Simulation summary

DFT (PBE) gives CaCu5-type YCo5 a total magnetic moment per atom of 1.17 μB/atom. Experimentally, it has a saturation moment per atom of 1.38 μB.